monoclinic PbN3Br (space group P2_1/m)
functional: hybrid DFT (HSE06)
onset of strong absorption (10 per μm): 4.001 eV
reflectance at 589 nm: 16.27 %
refractive index at 589 nm: 2.352
extinction coefficient at 589 nm: 0.000
refractive index at 193 nm: 1.872
extinction coefficient at 193 nm: 1.848

orthorhombic ScBiO4 (space group Cmmm), ε_biax = -0.5% in the (010) plane
functional: MN12-SX
onset of strong absorption (10 per μm): 3.625 eV
reflectance at 589 nm: 14.16 %
refractive index at 589 nm: 2.207
extinction coefficient at 589 nm: 0.000
refractive index at 193 nm: 2.170
extinction coefficient at 193 nm: 0.480

monoclinic Cu2SO3 (space group P2_1/c), ε_biax = -0.8% in the (010) plane
functional: hybrid DFT (HSE06)
onset of strong absorption (10 per μm): 3.629 eV
reflectance at 589 nm: 13.94 %
refractive index at 589 nm: 2.191
extinction coefficient at 589 nm: 0.000
refractive index at 193 nm: 1.930
extinction coefficient at 193 nm: 0.898

Au4CdHgBr8 (space group Amm2), on the lattice of Ag4CdHgBr8
functional: ωB97X
onset of strong absorption (10 per μm): 7.938 eV
reflectance at 589 nm: 7.615 %
refractive index at 589 nm: 1.762
extinction coefficient at 589 nm: 0.000
refractive index at 193 nm: 1.992
extinction coefficient at 193 nm: 0.000

rhombohedral CdGeO3 (space group R-3c)
functional: hybrid DFT (HSE06)
onset of strong absorption (10 per μm): 4.504 eV
reflectance at 589 nm: 11.63 %
refractive index at 589 nm: 2.035
extinction coefficient at 589 nm: 0.000
refractive index at 193 nm: 2.307
extinction coefficient at 193 nm: 0.459

orthorhombic HfSi3C4 (space group Amm2), Imm2 site ordering, fraction of unlike pairs = 42%
functional: M06-HF
onset of strong absorption (10 per μm): 7.591 eV
reflectance at 589 nm: 15.82 %
refractive index at 589 nm: 2.321
extinction coefficient at 589 nm: 0.000
refractive index at 193 nm: 2.732
extinction coefficient at 193 nm: 0.000

rhombohedral H4GeNCl3 (space group R3)
functional: Hartree-Fock
onset of strong absorption (10 per μm): 9.477 eV
reflectance at 589 nm: 4.629 %
refractive index at 589 nm: 1.548
extinction coefficient at 589 nm: 0.000
refractive index at 193 nm: 1.651
extinction coefficient at 193 nm: 0.000

reidite (ZrSiO4), P = 4 GPa
functional: DD-r²SCANH
onset of strong absorption (10 per μm): 7.121 eV
reflectance at 589 nm: 9.832 %
refractive index at 589 nm: 1.914
extinction coefficient at 589 nm: 0.000
refractive index at 193 nm: 2.210
extinction coefficient at 193 nm: 0.000
experiment: ZrSiO4 (zircon, I41/amd) at ambient pressure: refractive index 1.92 (at 589 nm, 293 K)

kappa-Al2O3
functional: DD-r²SCANH
onset of strong absorption (10 per μm): 9.832 eV
reflectance at 589 nm: 5.452 %
refractive index at 589 nm: 1.609
extinction coefficient at 589 nm: 0.000
refractive index at 193 nm: 1.695
extinction coefficient at 193 nm: 0.000
experiment: Al2O3 (sapphire, R-3c): refractive index 1.768 (single crystal, at 589.29 nm, 298 K)

Rb3SF (space group Pm-3m)
functional: DFT-PBEsol
onset of strong absorption (10 per μm): 3.310 eV
reflectance at 589 nm: 13.93 %
refractive index at 589 nm: 2.189
extinction coefficient at 589 nm: 0.062
refractive index at 193 nm: 1.273
extinction coefficient at 193 nm: 0.623

hexagonal AlB2N3 (space group P6_3mc)
functional: DFT (r2SCAN)
onset of strong absorption (10 per μm): 6.150 eV
reflectance at 589 nm: 13.38 %
refractive index at 589 nm: 2.154
extinction coefficient at 589 nm: 0.000
refractive index at 193 nm: 2.763
extinction coefficient at 193 nm: 0.275

trirutile ZnTa2O6, ε_biax = +1.5% in the (100) plane
functional: B3PW91
onset of strong absorption (10 per μm): 5.187 eV
reflectance at 589 nm: 13.86 %
refractive index at 589 nm: 2.186
extinction coefficient at 589 nm: 0.000
refractive index at 193 nm: 2.857
extinction coefficient at 193 nm: 1.399

trigonal Na2TeF6 (space group P-31c)
functional: DFT-PBEsol
onset of strong absorption (10 per μm): 4.026 eV
reflectance at 589 nm: 6.786 %
refractive index at 589 nm: 1.705
extinction coefficient at 589 nm: 0.000
refractive index at 193 nm: 1.690
extinction coefficient at 193 nm: 0.087

tetragonal PbBi2Ta2O9 (space group I4/mmm), constrained to the BaBi2Ta2O9 lattice
functional: DFT-PBEsol
onset of strong absorption (10 per μm): 3.433 eV
reflectance at 589 nm: 22.96 %
refractive index at 589 nm: 2.840
extinction coefficient at 589 nm: 0.000
refractive index at 193 nm: 1.851
extinction coefficient at 193 nm: 2.193

trigonal CdBe7S5Se3 (space group P3m1)
functional: hybrid DFT (HSE06)
onset of strong absorption (10 per μm): 5.202 eV
reflectance at 589 nm: 16.34 %
refractive index at 589 nm: 2.357
extinction coefficient at 589 nm: 0.000
refractive index at 193 nm: 3.589
extinction coefficient at 193 nm: 0.719

NaZrPO5 (space group C2/c), +3.6% biaxial strain in the (001) plane
functional: DD-r²SCANH
onset of strong absorption (10 per μm): 7.885 eV
reflectance at 589 nm: 5.950 %
refractive index at 589 nm: 1.645
extinction coefficient at 589 nm: 0.000
refractive index at 193 nm: 1.853

rhombohedral Ag3GeF7 (space group R3m)
functional: hybrid DFT (HSE06)
onset of strong absorption (10 per μm): 4.373 eV
reflectance at 589 nm: 6.589 %
refractive index at 589 nm: 1.691
extinction coefficient at 589 nm: 0.000
refractive index at 193 nm: 1.647
extinction coefficient at 193 nm: 0.474

orthorhombic InGa4AlAs6 (space group Pmm2)
functional: DFT-PBEsol
onset of strong absorption (10 per μm): 1.796 eV
reflectance at 589 nm: 42.41 %
refractive index at 589 nm: 4.480
extinction coefficient at 589 nm: 1.043
refractive index at 193 nm: 0.965
extinction coefficient at 193 nm: 2.586

trigonal BaPb2Te3 (space group P-3m1)
functional: DFT (r2SCAN)
onset of strong absorption (10 per μm): 2.156 eV
reflectance at 589 nm: 43.86 %
refractive index at 589 nm: 4.899
extinction coefficient at 589 nm: 0.324
refractive index at 193 nm: 1.106
extinction coefficient at 193 nm: 1.133

orthorhombic BiNbO4 (space group Cmcm)
functional: DFT-PBEsol
onset of strong absorption (10 per μm): 3.634 eV
reflectance at 589 nm: 16.68 %
refractive index at 589 nm: 2.381
extinction coefficient at 589 nm: 0.000
refractive index at 193 nm: 2.444
extinction coefficient at 193 nm: 1.427

Ba2TiGeO6 (space group P4/mmm), on the lattice of Ba2ZrGeO6
functional: DFT (r2SCAN)
onset of strong absorption (10 per μm): 2.968 eV
reflectance at 589 nm: 19.28 %
refractive index at 589 nm: 2.565
extinction coefficient at 589 nm: 0.000
refractive index at 193 nm: 2.164
extinction coefficient at 193 nm: 0.613

rhombohedral CuAlS2 (space group R3m)
functional: PBE0
onset of strong absorption (10 per μm): 3.641 eV
reflectance at 589 nm: 17.86 %
refractive index at 589 nm: 2.463
extinction coefficient at 589 nm: 0.040
refractive index at 193 nm: 2.832
extinction coefficient at 193 nm: 0.971
experiment: CuAlS2 (chalcopyrite, I-42d): refractive index 2.4

tetragonal Li2BaSiO4 (space group I-42m), +2% (100) biaxial strain, out-of-plane dimension fixed
functional: GW (G0W0@HSE06)
onset of strong absorption (10 per μm): 8.426 eV
reflectance at 589 nm: 5.994 %
refractive index at 589 nm: 1.648
extinction coefficient at 589 nm: 0.000
refractive index at 193 nm: 1.812
extinction coefficient at 193 nm: 0.000

trigonal ScAl6GaN8 (space group P3m1)
functional: DFT-PBEsol
onset of strong absorption (10 per μm): 3.882 eV
reflectance at 589 nm: 16.96 %
refractive index at 589 nm: 2.401
extinction coefficient at 589 nm: 0.000
refractive index at 193 nm: 2.864
extinction coefficient at 193 nm: 1.282